{"formula": "orthorhombic Cd5S3Se2 (100) surface", "sg": "Imm2", "case": "film thickness 8.4 Å", "xc": "r2SCAN+D4", "ionization energy [eV]": 6.12}
{"formula": "tetragonal GeSc2Te4 (100) surface", "sg": "I-4m2", "case": "film thickness 5.8 Å", "xc": "rSCAN", "ionization energy [eV]": 5.14}